Calculated properties

GeSiCSn (R3m), (11-20) surface, 3.7 Å film
functional: PBEsol
mean distance to the closest neighbouring atom: 2.008 Å
height difference between the highest and lowest nuclei in the film: 2.912 Å
minimum interatomic distance: 1.793 Å

InAl₄GaN₆ (Cm)
functional: PBE
ΔE_mix vs. Cm InGa₅N₆ and Cm InAl₅N₆: -3.840 meV atom⁻¹

Mn₃Ge (P6₃/mmc), (0001) surface, 4.1 Å thick film
functional: PBEsol
electron work function: 4.81 eV

ordered Ge₁.₅Si₁.₅N₄ (P6̄), substitutional In on the Si site (In_Si), 1 out of 6
functional: PBEsol
energy of substitution: 5.58 eV

ordered Mg₀.₂₅Zn₀.₇₅Se (P4̄3m)
functional: PBE
static dielectric constant ε0: 9.9

H₂P₂ZrO₆ (P3̄m1), 2D form, layer count 2
functional: HSE06
calculated direct gap Eg,dir: 6.109 eV

ordered Sn₀.₃₇₅Ge₀.₆₂₅ (P3m1), neutral Sn antisite on the Ge site (Sn_Ge) (site 3 of 5), 32-atom cell, Sn-rich growth conditions
functional: PBE
ΔEf: 0.30 eV

Ge₂N₂O (Cmc2₁), (010) surface, 5.8 Å thick film
functional: HSE06@PBE
IP: 7.27 eV

InSbSe₃ (R3m)
functional: r²SCAN+D3(BJ)
ΔEf: -0.48 eV/atom

Y₂HfSiO₇ (Cm), (010) surface, 9.2 Å thick film
functional: HSE06@PBE
IP: 6.98 eV

Sc₃AlInN₅ (Cm)
functional: r²SCAN
ΔEf: -1.52 eV/atom

Ti₂ZrNbSi₈ (Cm)
functional: r²SCAN
volume: 15.0 Å^3/atom